Computed values

compound; case; functional; d(Mg–O_sulfuryl) [Å]; Mg–OH bond length [Å]; shortest Mg–OH2 bond length [Å]; longest Mg–OH2 bond length [Å]
aqueous [Mg(SO4)(OH)(H2O)4]⁻; "octahedral, singlet, ligand bound by 1 sulfuryl O; ligand, in any protonation state: sulfate"; B3LYP-D4/C-PCM with no outer waters; 2.055; 1.993; 2.122; 2.198